## TiNbO4 (Cmmm, orthorhombic), (100) slab, 9.9 Å thick
DFT-PBEsol results
vacuum work function: 4.71 eV

## α-cristobalite SiO2 (P41212), (001) surface, 8.8 Å film
HSE06@PBE results
calculated band-gap energy: 5.54 eV
measured: bulk SiO2 (hexagonal, P3121): band gap = 8.9 eV (direct)

## RbNaClI (P4mm, tetragonal), (110) slab, 9.7 Å thick
PET-OMat-S (machine-learned potential) results
surface energy γ: 0.09 J/m^2

## SnBi, slab model of the (100) surface, t ≈ 9 Å, outermost Sn atoms replaced with Ge
DFT-PBE results
vacuum work function: 4.24 eV